DFT results

Q: What does PET-OMat-S (machine-learned potential) give for pyrite-type Bi$_{2}$Pt(001) (Pa$\bar{3}$, cubic) (13.7 Å thick film)?
A: The surface energy per unit area is 0.4 J/m².